First-principles data

[sX-LDA] La3ScO in Pm-3m, no. 221: volume per atom = 26.1 Å³ per atom
[DFT-PBEsol] Al6BP7 in R3m: m_h* (harmonic average over directions) = 0.353 m₀, Hill-averaged shear modulus G_H = 47.19 GPa, aggregate Young's modulus Y (VRH) = 120.7 GPa, C11 = 154.1 GPa, C12 = 58.30 GPa
[DFT-HSE06] ZrMoGe4 in Cmmm: calculated band-gap energy = 0.00 eV
[AK13] Ga2AlInP4 in Cm: average electronic part of the relative permittivity = 9.230, n_∞ (orientational average) = 3.038
[DFT-HSE06] La2PtAgZn4 in Amm2, no. 38: heat of formation = -0.55 eV atom⁻¹
[DFT-r2SCAN] CsTlTaSI5 in Imm2, no. 44 (remark: doubtful: the cell and its end members may not have kept one structure): E_mix (ref. Cs2TaSI5 and Tl2TaSI5, both I4mm) = 2.421 meV atom⁻¹
[DFT-r2SCAN] Rb2LiTcO4 in I-4, no. 82: softest optical mode frequency at q = 0 (negative if unstable) = 80.28 1/cm
[DFT-PBEsol] RbNaTeCl6 in P312, no. 149, -3.6% uniaxial strain along [1-100]: volume per atom = 32.9 Å³ per atom
[PET-OMAD-S (machine-learned potential)] Sc4Cu3Ru in Im-3m, no. 229: polycrystalline transverse sound velocity = 2.744 km/s, Θ_D (elastic) = 360.3 K
[DFT-PBEsol] MnZn6CoN2 in I4/mmm (remark: doubtful): B_0 = 114 GPa
[DFT-PBEsol] In4As2NP in Cm, +3% uniaxial strain along [001], other dimensions held: softest optical mode frequency at q = 0 (negative if unstable) = 35.79 1/cm
[HSE06+D3(BJ)] HfTiSe2Te2 in P2/m, no. 10, +2% uniaxial strain along [010]: calculated band-gap energy = 0.00 eV
[DFT-HSE06] ordered BeS0.5Se0.5 in I-42d, no. 122, at 12 GPa: calculated band-gap energy = 3.45 eV
[DFT-r2SCAN] NbRu3Al2 in Cmmm, no. 65: volume per atom = 14.1 Å³ per atom
[DFT-HSE06] TaVIr6Al4 in I4/mmm, no. 139 (remark: without LO-TO splitting): highest phonon wavenumber at q = 0 (without LO–TO splitting) = 407 1/cm
[DFT-PBEsol] In2SnSe5 in P1 (remark: without LO-TO splitting): highest phonon wavenumber at q = 0 (without LO–TO splitting) = 247 1/cm
[DFT-PBEsol] GaBP2 in P-4m2, no. 115, +2.4% biaxial strain in the (110) plane: softest optical mode frequency at q = 0 (negative if unstable) = 165.0 1/cm
[rVV10] tetragonal SiS2 in I-42d: calculated band-gap energy = 3.13 eV
[PBEsol+SOC] InVO2 in R-3m, no. 166, +4.5% shear strain between [0001] and [1-100]: net magnetic moment μ = 0.43 μ_B/atom
[DFT-HSE06] Mg3CdTe2S2 in Cmm2, no. 35: calculated band-gap energy = 2.18 eV
[DFT-r2SCAN] FrMnCl3 in P6_3/mmc, no. 194 (remark: not the ground state): heat of formation = -1.94 eV atom⁻¹
[DFT-r2SCAN] CaY3Pt4Zn2 in C2, no. 5: volume per atom = 20.6 Å³ per atom
[MACE-MPA-0 (machine-learned potential)] Sc3AlO in Cmmm, no. 65: Hill-averaged shear modulus G_H = 54.97 GPa, aggregate Young's modulus Y (VRH) = 135.5 GPa, Poisson's ratio ν_H in the Hill approximation = 0.233, longitudinal wave speed c_L in a polycrystal = 6.766 km/s, polycrystalline transverse sound velocity = 3.993 km/s, Θ_D (elastic) = 510.9 K
[PET-MAD-S 1.6 (machine-learned potential)] Rb2SiF2Cl4 in C2/m: volume per atom = 25.1 Å³ per atom